Calculated properties

1. manganese(II) pyrovanadate (P1̄, No. 2), neutral antisite vanadium on the Mn sublattice, 66-atom cell: DFT (PBEsol) net spin magnetic moment per cell 58 μ_B, max. atomic spin moment m_s 3.926 μ_B
2. TaNbWMo(110) slab (F4̄3m, No. 216), 9.1 Å film: rMS-RPBEl (remark: doubtful: it includes the strain energy of another functional's geometry) surface energy σ 2.84 J/m^2
3. RuRh₂Pt₆ (C2/m, No. 12): r2SCAN+SOC calculated band gap 0.00 eV
4. HgZn₂SSe₂ (Cm, No. 8): DFT-LDA (remark: doubtful: it includes the strain energy of another functional's geometry) formation energy -0.55 eV atom⁻¹
5. Pt₄NiAl₅ (Cmmm, No. 65): HSE06 hybrid DFT formation energy -1.02 eV atom⁻¹
6. YCu₇O₁₂ (Im3̄, No. 204), neutral Oᵢ, 40-atom cell: DFT (PBEsol) average DOS within approximately ±0.4 eV of the Fermi level 0.406 states/eV per atom
7. Co₃PtCu₃(112̄0) slab (R3m, No. 160), 3.8 Å film: vdW-DF2 net magnetization 0.80 Bohr magnetons per atom
8. TaGaOCl₄ (C2, No. 5), 2D sheet, 3 layers: HISS+SOC VBM depth below vacuum 7.87 eV